Simulation summary

* Pm-3n Nb3Ge(111) on R-3m CsICl2(0001), fit 2: r²SCAN+rVV10 with HSE06 band edges (remark: this method failed a lab check: a barrier's change between two metals on one substrate) electron barrier 1.97 eV, hole barrier 1.24 eV
* Au(111) on top of MoN(10−11) (δ-MoN structure): r²SCAN+rVV10 work of separation 2.39 J/m², work of adhesion (at most twice the metal's surface energy) 2.39 J/m², contact angle 17.5 degrees, spacing 2.19 Å
* Cd0.9375Mg0.0625Te/Cd0.25Mg0.75Te, strained to Cd0.9375Mg0.0625Te (110): HSE06+SOC electron barrier from the first layer into the second 0.598 eV, hole barrier from the first layer into the second 0.447 eV, calculated first layer's gap 1.36 eV, calculated second layer's gap 2.41 eV
* I4/mcm Zr2Ni(211) on Fm-3m MgO(100): r²SCAN+rVV10 with HSE06 band edges (remark: this method failed a lab check: a barrier's change between two metals on one substrate) electron barrier 2.36 eV, hole barrier 4.33 eV
* Au(110)/PbI2 monolayer contact: r²SCAN+rVV10 with HSE06 band edges (remark: this method failed a lab check: a barrier's change between two contacts, against spectra) hole barrier 2.38 eV
* film of Mo2GaC(0001) on K3As(0001): r²SCAN+rVV10 with HSE06 band edges (remark: this method failed a lab check: a barrier's change between two metals on one substrate) electron barrier -0.00304 eV, hole barrier 0.732 eV
* F-43m InP(111)B on P-6m2 InSe(0001): r²SCAN+rVV10 with HSE06 band edges valence offset (film less substrate) 0.973 eV, conduction offset (film less substrate) 1.25 eV
* vertical PtO2/SnS2 heterostructure of monolayers: r²SCAN+rVV10 with HSE06 band edges electron barrier from the lower sheet into the upper 0.190 eV
* Ta2GaC(0001) deposited on WS2(0001): r²SCAN+rVV10 (remark: this method failed a lab check: work of separation) work of separation 2.17 J/m²
* Hf2N2S(01-11) deposited on CuInSe2(101): r²SCAN+rVV10 work of separation 0.578 J/m², shortest distance across 1.92 Å, interface dipole -0.259 eV
* GaP(110)/Sr3V2O8(01-12) interface: r²SCAN+rVV10 with HSE06 band edges valence offset (film less substrate) 3.41 eV, conduction offset (film less substrate) 0.394 eV
* film of ErSb(100) on RuIn3(001): r²SCAN+rVV10 with HSE06 band edges (remark: this method failed a lab check: a barrier's change between two metals on one substrate; 4f levels left out) electron barrier 0.416 eV, hole barrier 0.143 eV